{"compound": "Ag in hcp Ru at the symmetric tilt grain boundary with boundary plane (11-23) and rotation axis [1-100]", "system": "solute swapped for a Ru atom 2.0 Å from the plane of the boundary, one per 0.83 nm² of boundary area", "method": "r2SCAN", "remark": "this method missed its lab check", "segregation energy relative to a substitutional site in bulk Ru (negative = favorable segregation) [eV]": -0.37}
{"compound": "niobium at the coincidence interface joining Ru(0001) to bcc Ta(110)", "system": "areal solute density 1/0.76 nm⁻², commensurate 6:5 surface cells, θ = 19.5°, ε(Ta) = 0.2%, -1.8%", "method": "PBEsol", "remark": "not checked against measurements; an idealized interface, with no sites tried inside the Ta", "min E_seg vs. substitutional solute in bulk Ru (E_seg < 0: segregation favored) [eV]": -0.19}